First-principles data

## trigonal Hf₈Zr₈C₁₂F₉ in P3̄m1
GGA-PBEsol results
magnetization M: 0.00 μB per atom

## cubic Sr₃SiO₅ in Pa3̄
GGA-PBEsol results
magnetization M: 0.00 μB per atom

## orthorhombic RbAuTiO₃ in Imma
HSE results
magnetization M: 0.00 μB per atom

## cubic RaB₆ in Pm3̄m
r2SCAN+rVV10 results
magnetization M: 0.00 μB per atom

## tetragonal Na₅YSb₄Te₁₀ in I4₁/a
r²SCAN results
magnetization M: 0.00 μB per atom

## tetragonal Ni₂ZnGe₃ in P4̄m2
r²SCAN results
magnetization M: 0.00 μB per atom

## ScFePt2 in I4/mmm
r²SCAN results
magnetization M: 0.78 μB per atom

## monoclinic Mn₂Pt₂Cu₃ in C2/m
r²SCAN results
magnetization M: 0.00 μB per atom

## orthorhombic CsOs₁₆Si₁₄Sb₂ in Pmn2₁
r²SCAN results
magnetization M: 0.00 μB per atom

## AlTi3SiN6 in P21/m
r²SCAN results
magnetization M: 0.00 μB per atom

## tetragonal Zr₇RhIn₂ in P4/mmm
r²SCAN results
magnetization M: 0.00 μB per atom

## tetragonal Er₇Os₄Ag₃ in P4/mmm
r²SCAN results
remark: 4f moments left out
magnetization M: 0.00 μB per atom